reaction MoI2* + H* → MoI* + HI* on the Mo(110) surface by rev-vdW-DF2 (remark: this method missed its lab check; a bond is so stretched that an adsorbate may be little more than its pieces; no saddle, and the path may rise further; the top lies below the separated reactants or products) → barrier along the proposed path, relative to the separately adsorbed reactants 1.73 eV